Computed values

Li substituting for Ag in NbAgIn2 [P4/mmm] (1 in 8) was studied in r2SCAN+D3(BJ)-ATM, where its substitution energy equals -0.4 eV.